Computed values

At the DFT (PBEsol) level, SnGeSi2O8 [P-1] shows a conduction-band effective mass of 0.31 m0. At the DFT (PBEsol) level, a (110)-oriented ordered Sc0.5Al0.5N surface [P4/mmm] (19.3 Å thick film) shows an ionization potential (IP) of 3.66 eV. According to DFT (PBEsol), a (10-10)-oriented Hf3As2S3 surface [P-62m] (6.2 Å thick film) has a specific surface energy of 1.74 J/m2. At the DFT (r2SCAN) level, a neutral Mn vacancy (12-fold site) in Mn6SnBi [P-6m2] (24-atom cell, from the pure elements) (remark: doubtful: it includes the strain energy of another functional's geometry) shows a formation enthalpy of -0.34 eV. According to r2SCAN+D3(BJ), a 2D form of ordered GaTe0.5Se0.5 [P6_3mc] (3L) (remark: doubtful) has an electron affinity of 4.70 eV. When InAs (F-43m) is measured, the surface energy is 0.43 J/m² (single crystal, (110) face, indentation). At the DFT (LDA) level, a (001)-oriented NaCl-type indium monoarsenide surface (14.4 Å thick film) (remark: doubtful: it includes the strain energy of another functional's geometry) shows a specific surface energy of 0.53 J/m2. According to DFT (PBEsol), NiCeAs [P6_3/mmc] (remark: doubtful) has a N(E) within ~0.4 eV of EF of 1.690 states/eV per atom and a spin polarization around the Fermi energy of 53.54 %. According to PBE+D3(BJ), a niobium-on-tin substitution (Nb_Sn) in 4H-stannic selenide (-3% (0001) epitaxial strain, dopant fraction 1/8) (remark: doubtful: the moment doesn't fit the electron count, so bands are partly filled on this k-mesh) has a net magnetic moment of the simulation cell (spin only) of 0.778 μB and a largest local spin magnetic moment μ_spin of 0.270 μB. According to DFT (PBEsol), a (001)-oriented rutile-type osmium(IV) oxide surface (8.0 Å thick film) has a N(E) within ~0.2 eV of EF of 0.457 states/eV per atom. Experiment gives CeO2 (Fm-3m) a mean surface energy of 1.16 J/m² (surface enthalpy, anhydrous surface, averaged over facets, calorimetry on nanoparticles). At the DFT (PBE) level, the (111) surface of ceria (ceric oxide) (9.5 Å thick film) shows a specific surface energy of 0.67 J/m2. At the DFT (LDA) level, a (110)-oriented rock-salt cadmium(II) telluride surface (8.6 Å thick film) (remark: doubtful: it includes the strain energy of another functional's geometry) shows a specific surface energy of 0.46 J/m2. At the PBE+D3 level, Bi2LaLi3 [P-3m1] shows a computed VBM–CBM gap of 0.00 eV. At the DFT (PBE) level, Ni2Co2MoV [C2] shows a N(E) within ~0.4 eV of EF of 1.180 states/eV per atom. At the SevenNet-0+D3(BJ) (machine-learned potential) level, ordered Si0.5Ge0.5O2 [Pnc2] shows a ΔHf of -2.20 eV per atom. At the DFT (PBEsol) level, a (0001)-oriented SnFe3 surface [P6_3/mmc] (8.5 Å thick film) shows a mean NN distance of 2.498 Å, a film thickness t from the outermost nuclear positions of 6.964 Å and a shortest interatomic distance of 2.436 Å. At the PET-OMat-S (machine-learned potential) level, neutral nitrogen in an interstitial position (N_i) in B2 AlPd (32-atom supercell, Al-rich conditions) shows a formation enthalpy of 1.60 eV.